Calculated properties

* Rb3CuS2 (R-3c): HSE06 calculated smallest direct band-gap energy Eg,dir 3.12 eV, calculated band-gap energy (incl. SOC) 3.08 eV
* sodium silicide (NaSi) (C2/c): HSE06 calculated smallest direct band-gap energy Eg,dir 1.77 eV, calculated band-gap energy (incl. SOC) 1.68 eV
* PuTa4O12 (I4/mmm): HSE06 calculated smallest direct band-gap energy Eg,dir 2.93 eV
* C14H16N2O2 (P21): r2SCAN+rVV10 calculated smallest direct band-gap energy Eg,dir 3.48 eV